* strained hBN (ε = (−0.5%, −0.5%)) containing the substitutional defects C_B at (0,1) and C_N at (-1,-1): r2SCAN Berry phase and orbital centroids Stark dipole moment 12.0 D